formula & symmetry & case & theory & remark & result \\
\hline
PdIr$_{2}$W & #187 & Au$_{Pd}$ defect, under +0.75% of biaxial strain in the (0001) plane, 11.1% Au & BLYP & - & density of states within about 0.4 eV of the Fermi level 0.677 states/eV per atom \\
ordered Ta$_{0.25}$Nb$_{0.75}$S$_{2}$ & #71 & - & DFT (LDA) & doubtful: it includes the strain energy of another functional's geometry & energy of mixing from NbS2 and TaS2 in the P42/mnm structure -2.268 meV/atom \\